DFT results

Compound; Symmetry; Case; Functional; Remark; Result
Ti17Sn; Cmme; dopants far apart; HSEsol; doubtful: it includes the strain energy of another functional's geometry; interaction energy of the pair (negative for attraction) 0.089 eV
Li2TlAlS4; C2; -; DFT (PBEsol); -; volume 21.5 Å³ per atom
Zr2AgAl2; P4/mbm; neutral Ag-on-Zr antisite, supercell of 40 atoms; v2-sregTM; -; density of states within about 0.4 eV of the Fermi level 0.531 states/eV per atom
Sc3PdO; I4/mcm; -; HISS; -; density of states within about 0.2 eV of the Fermi level 0.508 states/eV per atom
Ba2MgAg3Sn4; P-4m2; neutral Mg-on-Ag antisite (5-fold site), 30-atom cell, from the pure elements; DFT (r2SCAN); -; formation energy -0.14 eV
Hf2PtAu; -; (001) film, thickness ≈ 13 Å, indices referred to the ordered cell, Zr substituted for the outermost Hf; DFT (PBEsol); -; density of states within about 0.2 eV of the Fermi level 0.755 states/eV per atom
MgPd5Te; P4/mmm; neutral Te vacancy, 28-atom cell; DFT (r2SCAN); -; density of states within about 0.4 eV of the Fermi level 0.494 states/eV per atom
KP(100) surface; P2_12_12_1; 12.0 Å slab; PBEsol+D3(BJ); doubtful: it includes the strain energy of another functional's geometry; surface energy 0.67 J/m²
Ca2Ag4Zn3Al; C222; Cd substituting for Zn (8-fold site), 1 in 9; DFT (PBEsol); -; substitution energy 0.08 eV
Y4Ni3PdSi2; Cm; -; MS-B86bl; doubtful: it includes the strain energy of another functional's geometry; formation energy -0.69 eV per atom
Ru5Ir6Co; Immm; (001) surface, 11.3 Å film; r2SCAN+rVV10; -; "density of states within about 0.2 eV of the Fermi level 1.018 states/eV per atom; spin polarisation near the Fermi level -11.21 %; largest spin moment on one atom 1.991 μB"
Ba2LaTaO6; R-3; substitutional Ir impurity at the Ta site, substitution level 1/4; DFT (PBEsol); -; "net spin moment of the cell 2 μB; largest spin moment on one atom 0.932 μB"